Simulation summary

| compound | case | theory | remark | result |
|---|---|---|---|---|
| the aqueous oxidation of the Si-Si bond of SiH2(SiH3)-SiH3 (a cluster model of silicon) by H2O2 with HCl | 3 further explicit waters, etchant at 1 mol/L, its parts already together, one-step oxidation | ωB97M-V/C-PCM//B3LYP-D4 | this method missed its lab check | ΔG‡ relative to separated reactants for 2 Si-O bonds forming, Si-Si bond breaking, O-O bond breaking and 2 H transfers, 25 °C 139.4 kJ/mol |
| Si(SiH3)3-H + H2O2 reaction (aqueous Si-H oxidation, cluster model of Si) | no further explicit waters, etchant at 1 mol/L, one-step oxidation | PBE0-D3(BJ)/SMD//B3LYP-D4 | this method missed its lab check; a closed shell was kept, though an open one is lower | ΔG‡ relative to separated reactants for Si-O bond formation, H-O bond formation, Si-H bond breaking, O-O bond breaking and H transfer, 25 °C 141.9 kJ/mol |
| water-induced Zr–N bond breaking at an oxidized zirconium nitride surface under aqueous conditions (cluster model: ZrF3-NHZr(OH)3) | 3 further explicit waters, in pure water, hydrolysis | ωB97M-V/SMD//B3LYP-D4 | this method missed its lab check; includes the metal's uptake of water; the metal may hold too few waters; forms with a further bridge, which can be much lower, were left out | ΔG‡ (Zr–N cleavage, 25 °C, vs. separated reactants) -118.4 kJ/mol |
| aqueous cleavage of the Hf-O bond of Hf(OH)3-OSi(OH)3 (a cluster model of a silicate of Hf) by acid hydrolysis with H3O⁺ | 3 further explicit waters, etchant at 1 mol/L, hydrolysis | r2SCAN-D4/SMD//B3LYP-D4 | this method missed its lab check; includes the metal's uptake of water; the metal may hold too few waters; forms with a further bridge, which can be much lower, were left out | ΔG‡ (Hf–O cleavage, 25 °C, vs. separated reactants) -8.4 kJ/mol |